At the r2SCAN meta-GGA level, rhombohedral RbNa₂As (R3̄m, rhombohedral) shows a formation energy of -0.48 eV per atom.
At the DFT (PBEsol) level, monoclinic ordered In₀.₇₅Ga₀.₂₅As₀.₂₅P₀.₂₅Sb₀.₅ (Cm, monoclinic) shows a formation energy of -0.13 eV per atom.
At the DFT (PBEsol) level, triclinic ordered Cs₀.₂₅K₀.₇₅HO (P1, triclinic) (remark: doubtful: it relaxed to a cell whose proportions differ from the given one's by over 8%) shows a formation energy of -1.36 eV per atom.
At the r2SCAN meta-GGA level, TiTaW2 (F-43m) shows a formation energy of -0.02 eV per atom.
At the HSE06 hybrid DFT level, orthorhombic ZrIrPtNi (Pmmm, orthorhombic) shows a formation energy of -0.92 eV per atom.
At the BEEF-vdW level, cubic TaMn₄Ru (F4̄3m, cubic) shows a formation energy of -0.11 eV per atom.
At the optPBE-vdW level, tetragonal Ta₂VRh (P4/mmm, tetragonal) shows a formation energy of -0.30 eV per atom.
At the r2SCAN meta-GGA level, rhombohedral CaPbSe₂ (R3̄m, rhombohedral) shows a formation energy of -1.48 eV per atom.
According to r2SCAN meta-GGA, monoclinic Sc₂CrN₃ (C2/m, monoclinic) has a formation energy of -1.71 eV per atom.
According to r2SCAN+D4, RbClF2 (R-3m) has a formation energy of -1.83 eV per atom.
According to PET-OMat-S (machine-learned potential), monoclinic ordered CdSiAs₀.₅Sb₁.₅ (C2, monoclinic) has a formation energy of 0.04 eV per atom.
According to AM05, monoclinic ordered Mg₀.₂₅Zn₀.₅Cd₀.₂₅S₀.₂₅Te₀.₇₅ (Pm, monoclinic) (remark: doubtful: it includes the strain energy of another functional's geometry) has a formation energy of -0.55 eV per atom.